{"compound": "dried amorphous SiO2 surface exposing strained Si sites (free OH density 1.4 nm⁻²)", "system": "MoO2Cl2 adsorbed on a full inhibitor layer of aniline (bound by aniline → C6H6N* + H*; 1.4 per nm²), lateral cell area: 1.45 nm²", "method": "rev-vdW-DF2//r²SCAN+rVV10", "remark": "not checked against measurements; one patch of a glass that a learned potential made; the slab has a lower form", "molecular adsorption energy (negative if bound) [eV]": -0.58}